Simulation summary

With r2SCAN on HSE06 geometries, we obtain for a chlorine–fluorine defect pair (Cl_C–Fᵢ) in 4H-silicon carbide (space group P6₃mc) (4H polytype, charge +1, spin 1/2, on the hexagonal site of C, about C1 symmetry, nucleus: C with 4 Si at 1.84 to 1.91 Å, 1.84 Å from the atom with the most spin) (remark: in a test radical the isotropic part was over 25% off the all-electron value) an isotropic ¹³C hyperfine coupling constant of 28.4 MHz and a dipolar part of the ¹³C hyperfine interaction, (A∥ − A_iso)/2 of 1.24 MHz. Calculations on C on O's site next to interstitial Li in monoclinic HfO2 (space group P21/c) (charge 0, spin 1/2, on the O site with 4 Hf at a mean 2.20 Å, about C1 symmetry, nucleus: C with 1 Li at 2.09 Å and 4 Hf at 2.17 to 2.31 Å, part of the defect and with the most spin) with r2SCAN on HSE06 geometries (remark: in a test radical the isotropic part was over 25% off the all-electron value) yield an isotropic ¹³C hyperfine coupling constant of 81.3 MHz and a dipolar part of the ¹³C hyperfine interaction, (A∥ − A_iso)/2 of 59.6 MHz. Calculations on O on C's site next to Sn on C's site in C (space group Fd-3m) (charge -1, spin 1/2, about C1 symmetry, nucleus: C with 1 O at 1.30 Å and 3 C at 1.50 to 1.55 Å, 3.06 Å from the atom with the most spin) with PBEsol on HSE06 geometries yield an isotropic ¹³C hyperfine coupling constant of 24.8 MHz, a dipolar part of the ¹³C hyperfine interaction, (A∥ − A_iso)/2 of 4.61 MHz and a net unpaired spin inside the atomic Voronoi polyhedron of 0.032 electrons. Calculations on interstitial C in diamond-cubic Ge (space group Fd-3m) (at the measured lattice, charge +1, spin 1/2, about C2v symmetry, nucleus: C with 3 Ge at 1.86 to 1.95 Å, part of the defect and with the most spin) with HSE06 yield an isotropic ¹³C hyperfine coupling constant of 91.0 MHz, a dipolar part of the ¹³C hyperfine interaction, (A∥ − A_iso)/2 of 58.4 MHz, a net unpaired spin inside the atomic Voronoi polyhedron of 0.671 electrons, a site-projected net spin of s character (PAW sphere) of 0.024 electrons and a site-projected net spin of p character (PAW sphere) of 0.334 electrons. Calculations on a carbon–magnesium defect pair (CO–MgAl) in sapphire (alumina) (charge -1, spin 1, about C1 symmetry, nucleus: C with 3 Al at 1.90 to 2.07 Å and 1 Mg at 2.20 Å, part of the defect and with the most spin) with r2SCAN on HSE06 geometries (remark: in a test radical the isotropic part was over 25% off the all-electron value) yield an isotropic ¹³C hyperfine coupling constant of 74.1 MHz and a dipolar part of the ¹³C hyperfine interaction, (A∥ − A_iso)/2 of -35.9 MHz. With r2SCAN on HSE06 geometries, we obtain for a carbon–strontium defect pair (CO–SrHf) in HfZrO₄ (HZO) (space group Pc) (polar orthorhombic phase, Hf and Zr in alternate (001) planes, charge +1, spin 1/2, on the O site with 2 Hf and 2 Zr at a mean 2.19 Å, about C1 symmetry, nucleus: C with 2 O at 1.38 to 1.39 Å, 1 Zr at 2.28 Å and 2 Hf at 2.36 to 2.75 Å, part of the defect and with the most spin) (remark: this charge is never the stable one; in a test radical the isotropic part was over 25% off the all-electron value) an isotropic ¹³C hyperfine coupling constant of 126 MHz and a dipolar part of the ¹³C hyperfine interaction, (A∥ − A_iso)/2 of 65.2 MHz. With DD-PBE0 on HSE06 geometries, we obtain for a carbon–titanium defect pair (CSi–TiSi) in β-silicon nitride (charge +1, spin 1/2, about C1 symmetry, nucleus: C with 3 N at 1.36 to 1.39 Å, part of the defect, 2.6 Å from the atom with the most spin) an isotropic ¹³C hyperfine coupling constant of 0.20 MHz, a dipolar part of the ¹³C hyperfine interaction, (A∥ − A_iso)/2 of 0.85 MHz and a net unpaired spin inside the atomic Voronoi polyhedron of -0.001 electrons. Calculations on a boron–carbon defect pair (BAl–CN) in wurtzite aluminum nitride (space group P6₃mc) (charge 0, spin 1/2, about C1 symmetry, nucleus: C with 1 B at 1.65 Å and 3 Al at 2.00 to 2.10 Å, part of the defect and with the most spin) with DD-PBE0 on HSE06 geometries yield an isotropic ¹³C hyperfine coupling constant of 32.4 MHz, a dipolar part of the ¹³C hyperfine interaction, (A∥ − A_iso)/2 of 55.7 MHz and a net unpaired spin inside the atomic Voronoi polyhedron of 0.619 electrons. Calculations on an aluminum–carbon defect pair (AlZr–CO) in monoclinic zirconia (charge +2, spin 1/2, on the O site with 3 Zr at a mean 2.09 Å, about C1 symmetry, nucleus: C with 2 O at 1.34 to 1.38 Å, 1 Al at 1.94 Å and 1 Zr at 2.63 Å, part of the defect and with the most spin) with HSE06 yield an isotropic ¹³C hyperfine coupling constant of 54.3 MHz, a dipolar part of the ¹³C hyperfine interaction, (A∥ − A_iso)/2 of 52.9 MHz, a net unpaired spin inside the atomic Voronoi polyhedron of 0.521 electrons, a site-projected net spin of s character (PAW sphere) of 0.017 electrons and a site-projected net spin of p character (PAW sphere) of 0.261 electrons. With DD-PBE0 on HSE06 geometries, we obtain for a carbon–lithium defect pair (CO–LiGa) in beta-gallium oxide (charge +1, spin 1/2, on the Ga site with 6 O at a mean 2.00 Å and the O site with 4 Ga at a mean 2.01 Å, about Cs symmetry, nucleus: C with 2 O at 1.39 Å, 1 Ga at 2.01 Å and 1 Li at 2.11 Å, part of the defect and with the most spin) (remark: this charge is never the stable one) an isotropic ¹³C hyperfine coupling constant of 155 MHz, a dipolar part of the ¹³C hyperfine interaction, (A∥ − A_iso)/2 of 69.4 MHz and a net unpaired spin inside the atomic Voronoi polyhedron of 0.605 electrons. Calculations on a carbon–sulfur defect pair (CSi–SO) in quartz (silica) (space group P3₂21) (charge +1, spin 1/2, about C1 symmetry, nucleus: C with 3 O at 1.28 Å, part of the defect, 2.71 Å from the atom with the most spin) with r2SCAN on HSE06 geometries (remark: in a test radical the isotropic part was over 25% off the all-electron value) yield an isotropic ¹³C hyperfine coupling constant of -0.03 MHz and a dipolar part of the ¹³C hyperfine interaction, (A∥ − A_iso)/2 of 0.57 MHz.